Formula & Symmetry & Functional & Remark & Result \\
\hline
o-FeLuO$_3$ & - & r²SCAN+SOC & - & magnetic anisotropy energy density 0.16 MJ/m³; magnetocrystalline anisotropy energy 0.056 meV per magnetic atom \\
cubic ZnIrCoTa & F$\bar{4}$3m, #216 & DFT-r2SCAN & - & Curie-Weiss temperature θ$_{CW}$ 209 K \\
Zr4AuInC2 & P-6m2 & DFT-r2SCAN & - & universal anisotropy index A^U 0.96 \\
orthorhombic IrSrSi$_2$ & Cmcm, #63 & DFT-r2SCAN & - & modulus of the iridium nuclear quadrupole coupling e²Qq/h 250 MHz; highest Ir NQR frequency 138 MHz \\
orthorhombic UFeKS$_3$ & Cmcm, #63 & DFT-r2SCAN & - & Fe-3d N(E$_F$) per eV per Fe atom 0.71; U-6d N(E$_F$) per eV per U atom 0.19; U-5f N(E$_F$) per eV per U atom 0.89; S-3p N(E$_F$) per eV per S atom 0.047 \\
monoclinic Zn$_2$CdO$_3$ & Cc, #9 & DFT-r2SCAN & - & Cd a-axis RMS displacement at 298 K 0.106 angstrom; rms displacement of Cd along the b axis at 298 K 0.102 angstrom; root-mean-square displacement of cadmium along the c axis at 298 K 0.110 angstrom; Zn a-axis RMS displacement at 298 K 0.094 angstrom; rms displacement of Zn along the b axis at 298 K 0.092 angstrom; root-mean-square displacement of zinc along the c axis at 298 K 0.094 angstrom \\
tetragonal RhOsCe$_2$As$_2$O$_2$ & P$\bar{4}$m2, #115 & DFT-r2SCAN & - & magnitude of the Ce spin magnetic moment with spin-orbit coupling 0.81 μ_B; spin contribution to the total magnetic moment with SOC 1.77 μB per formula unit \\
hexagonal BiIn$_{15}$ & P$\bar{6}$m2, #187 & DFT-r2SCAN & - & convex hull distance ΔE$_{hull}$ 55 meV atom⁻¹ \\
4H-SiC/AlNbO$_4$ interface & - & r²SCAN with hybrid band edges & a learned potential made the glass; this method failed a lab check: barrier for electrons & conduction-edge offset (insulator relative to the semiconductor) -0.022 eV \\
rhombohedral Nb$_6$YCl$_{18}$ & R$\bar{3}$, #148 & DFT-HSE06 & - & calculated direct gap E$_g$^dir 0.73 eV \\
tetragonal InZn$_2$IrBa & P4/mmm, #123 & DFT-r2SCAN & - & principal component of the electric field gradient at the iridium site 5.07 ×10²¹ V/m²; electric field gradient asymmetry η at the iridium nucleus 0.00 \\
Cs₂TaI₂Br₄ & No. 139 & r²SCAN+rVV10 & - & mean Bader basin volume V$_{Bader}$ of Cs 37.9 Å3; mean Bader basin volume V$_{Bader}$ of Ta 14.1 Å3; mean Bader basin volume V$_{Bader}$ of I 46.0 Å3; mean Bader basin volume V$_{Bader}$ of Br 37.7 Å3 \\